formula, symmetry, case, method, remark, result
gaseous SnCl3(NC4H8), -, name: trichloro(pyrrolidino)tin, ωB97X-D3(BJ), -, largest Cl-Sn-N angle 113 degrees
NbN, "P-6m2, #187", "vacancy-assisted W migration, on Nb's site, paired with a vacancy of Nb", HSE06 on r2SCAN geometries, not checked against measurements; a hybrid on so coarse a k-mesh is unreliable in a metal; activation energies built on it missed their lab check, migration barrier (along [001]) 3.34 eV
Al-doped Σ13 (320)[001] symmetric tilt grain boundary in fcc Cu, -, one solute atom per 0.69 nm², DFT-PBEsol, only its sign in r2SCAN was checked against measurements, Rice-Wang change in the work of separation per solute atom (negative if embrittling) (solute left where the cleavage finds it) 0.14 eV
OH-terminated α-cristobalite SiO2(101) with 4.9 single Si-OH groups per nm², -, "band of the symmetric N-C stretch of CH3 bonded to N (mixed with the rock of CH3 bonded to N; one mode per cell) at the reacting site after the step O-Hf(C5H5)(NMe2)2* → O-HfH(C5H5)(NMe2)* + MeN=CH2 (earlier: HfCp(NMe2)3 binds at O-H and loses NMe2 as HNMe2), 1.6 nm² cell", DFT-PBEsol, "not checked against measurements; the product may have lower forms; rough, from few k-points", "infrared intensity (per cell, summed over both in-plane directions) 99 km/mol"
aqueous-phase hydrolytic Si–Br bond scission facilitated by HF in the SiH(SiH3)2–Br cluster representing a halogen-etched Si surface, -, "3 further explicit waters, etchant at 1 mol/L, associative path", LC-ωPBE-D3(BJ)/SMD//B3LYP-D4, "this method missed its lab check; no saddle was found, so a constrained structure stands in for it", "Gibbs energy of the first transition state relative to the separated reactants (Si-O forms, 25 °C) 32.9 kJ/mol"
3C-SiC, F-43m, "O on C's site next to a vacancy of Si, 3C polytype, charge 0, spin 1, about C3v symmetry, nucleus: Si with 4 C at 1.83 to 1.91 Å, 1.83 Å from the atom with the most spin, mean of 6 alike", DFT-HSE06, the isotropic part lacks core polarization, principal ²⁹Si hyperfine value (smallest in size) 10.1 MHz; principal ²⁹Si hyperfine value (middle in size) 11.2 MHz; principal ²⁹Si hyperfine value (largest in size) 11.9 MHz
aqueous cleavage of the Si-O bond of Si(OSiH3)F2-OSiH3 (a cluster model of SiO2) by water (helped by NH4⁺), -, "3 further explicit waters, etchant at 1 mol/L, associative path", ωB97M-V/C-PCM//B3LYP-D4, this method missed its lab check, "Gibbs energy of the reactant complex relative to the separated reactants (25 °C) 39.4 kJ/mol; Gibbs energy of the first transition state relative to the separated reactants (Si-O forms, 25 °C) 53.6 kJ/mol; Gibbs energy of the first intermediate relative to the separated reactants (adduct, 25 °C) 52.5 kJ/mol; Gibbs energy of the second transition state relative to the separated reactants (H transfer, 25 °C) 59.0 kJ/mol; Gibbs energy of the second intermediate relative to the separated reactants (adduct, 25 °C) 58.4 kJ/mol; Gibbs energy of the third intermediate relative to the separated reactants (adduct, 25 °C) 59.5 kJ/mol"
"substrate-free ZrO2 film with a thickness of 6 cation layers, cut parallel to the (001) plane of the polar Pca21 crystal", -, "polar axis c, with 1 × (O replaced by N on the positive face and H⁺ added on the negative face) per 27 Å² cell", r2SCAN+rVV10, not checked against measurements, mean bond length in cation layer 1 (counted from the polarization's positive face) 2.085 Å; mean bond length in cation layer 2 (counted from the polarization's positive face) 2.146 Å; mean bond length in cation layer 3 (counted from the polarization's positive face) 2.150 Å; mean bond length in cation layer 4 (counted from the polarization's positive face) 2.149 Å; mean bond length in cation layer 5 (counted from the polarization's positive face) 2.148 Å; mean bond length in cation layer 6 (counted from the polarization's positive face) 2.110 Å
cubic Y2O3, -, "Si-Al pair (Si_Y–Al_Y), charge -1, C1 symmetry, local vibrational mode: the 5th highest of 5 found about its light atoms, mostly of atoms other than the defect's Si and Al", DFT-r2SCAN, the structure may be metastable in r2SCAN; may lie within the host's longitudinal optical band, "share of the mode's kinetic energy (on a nearby O, the 4th highest in share of 4 such) 0.04; share of the mode's kinetic energy (on an O 1.80 Å from the defect's Si) 0.02"
neutral Hg atom interacting with a neutral Bi atom in vacuum, -, "lowest electronic state found, classical scattering by the repulsive part of the potential, by centre-of-mass energy", scalar-relativistic MP2, not checked against measurements, momentum-transfer cross section (at 100 eV) 6.31 Å²; momentum-transfer cross section (at 300 eV) 4.25 Å²
"gallium zinc oxide (amorphous, 5 Ga per 1 Zn)", -, "Ga atom (bonded to 4 O at 1.80 to 1.92 Å), defect-free, quenched sample 1", r2SCAN with semicore states, such values missed their lab check; a learned potential made the glass, quadrupole coupling C_Q of ⁷¹Ga 17.7 MHz
"indium zinc oxide (amorphous, 5 In per 1 Zn)", -, "O atom (bonded to 4 In; 3.22 Å from the defect) at interstitial H (charge -1; as H on metal; nearest metals In at 1.8 Å, In at 2.6 Å, In at 2.7 Å, In at 3.0 Å and In at 3.1 Å)", DFT-r2SCAN, "not checked against measurements; a learned potential made the glass; usually not the lowest form at this charge; without the cell's charged background, about 0.2 eV higher per unit of positive charge; with the core hole its sign may differ", initial-state O 1s binding-energy shift (relative to its element's mean in the defect-free film) 0.61 eV; initial-state O 1s binding-energy shift (relative to the same atom without the defect) -0.04 eV